crystal & system & theory & remark & result \\
\hline
hydroxylated α-cristobalite SiO₂(101) (single silanols, 4.9 OH/nm²) & band of the symmetric C-H stretch of CH3 bonded to Al (4 modes per cell) at the reacting site after the step O-SiMe3* + Al2Me6 → O-Al2Me5* + SiMe4 (earlier: SiMe3(NMe2) binds at O-H and loses NMe2 as HNMe2), slab model with a cell area of 1.6 nm² & rev-vdW-DF2 & such values missed their lab check in r2SCAN+rVV10; the product may have lower forms & harmonic band position averaged over modes with intensities as weights 2906 cm^-1 \\
(2×1) reconstruction of clean Si(001) & band of the wag of SnH2 bonded to Ge (one mode per cell) at the reacting site after the step SnH4(g) → SnH3* + H* (at neighbouring atoms of two dimers in one row (bare Si and bare Ge)), slab model with a cell area of 2.4 nm² & r²SCAN+rVV10 & the product may have lower forms & harmonic frequency 440 cm^-1; harmonic wavenumber with deuterium substituted for hydrogen 315 cm^-1 \\